First-principles data

CaSiTeO6 in P312
functional: PBEsol
static dielectric constant: 9.6

Ca4AsSbO in I4mm, No. 107
functional: LDA
remark: doubtful
static dielectric constant: 20.7

ordered LiInSe1.5Te0.5 in C2, No. 5
functional: r2SCAN
static dielectric constant: 8.6

ordered ZrSn0.5Ge0.5O4 in Cmmm, No. 65
functional: PBEsol
static dielectric constant: 21.8

ordered In0.75Al0.25P0.75As0.25 in Cm, No. 8
functional: PBEsol
remark: doubtful
static dielectric constant: 13.7

LaInF6 in Fm-3m, No. 225
functional: PBEsol
static dielectric constant: 6.3

chalcopyrite CuBS2
functional: r2SCAN
static dielectric constant: 9.1

LaPtSbO6 in P312, No. 149, (0001) in-plane biaxial strain of -0.8%
functional: r2SCAN
static dielectric constant: 13.1